First-principles data

compound	space group	method	result
C16H8Cl2Cu2N4O2	No. 2	r2SCAN+rVV10	me* along [110] 5.1 m₀; effective mass of conduction electrons along a direction inclined 22° to the reciprocal lattice vector a* 8.3 m₀; electron effective mass in a direction tilted 3 degrees from the perpendicular to the ab plane 32 m₀
CsRbWS4	No. 11	r2SCAN+rVV10	electron effective mass me* along the b direction 1.1 m₀; electron effective mass in a direction tilted 12 degrees from the perpendicular to the ab plane 3.6 m₀; electron m* at 12° relative to the a axis 11 m₀
YCuSe2	No. 62	r2SCAN meta-GGA	electron effective mass me* along the b direction 0.31 m₀; electron effective mass me* along the c direction 3.6 m₀; effective mass of electrons along the crystallographic a axis 3.8 m₀
SiPN3	No. 4	r2SCAN meta-GGA	electron effective mass me* along the b direction 0.31 m₀; electron m* at 11° relative to the a axis 1.1 m₀; electron effective mass in a direction tilted 11 degrees from the perpendicular to the ab plane 2.5 m₀
MgInUCl6	No. 163	r2SCAN+U	in-plane (ab) electron effective mass 3.2 m₀; electron effective mass me* along the c direction 9.1 m₀
NaAg2SbCl8	No. 2	r2SCAN+rVV10	effective electron mass at 12° to the [1−10] direction 1.2 m₀; effective electron mass at 3° to the [11−1] direction 4.8 m₀; effective electron mass at 5° to the [111] direction 5.2 m₀
Tl3Nd2PmSe6	No. 12	r2SCAN+rVV10	effective mass of electrons along the crystallographic a axis 0.50 m₀; electron effective mass me* along the b direction 0.50 m₀; conduction-band effective mass normal to the (001) plane 4.5 m₀
fluoralforsite (Ba5(PO4)3F)	-	r2SCAN meta-GGA	in-plane (ab) electron effective mass 0.55 m₀; electron effective mass me* along the c direction 0.50 m₀
AgHgI	No. 6	r2SCAN+rVV10	electron effective mass me* along the b direction 0.15 m₀; electron m* at 2° relative to the a axis 0.34 m₀; electron effective mass in a direction tilted 2 degrees from the perpendicular to the ab plane 0.59 m₀
NaTlS3	No. 8	r2SCAN+rVV10	electron effective mass me* along the b direction 0.28 m₀; effective mass of electrons at an angle of 24° to the crystallographic c axis 0.36 m₀; effective electron mass at 12° to the [101] direction 1.0 m₀
Cd2SiTe4	No. 121	r2SCAN+rVV10	in-plane (ab) electron effective mass 0.82 m₀; electron effective mass me* along the c direction 0.93 m₀
Rb2SrSnO4	No. 82	r2SCAN meta-GGA	in-plane (ab) electron effective mass 0.45 m₀; electron effective mass me* along the c direction 0.43 m₀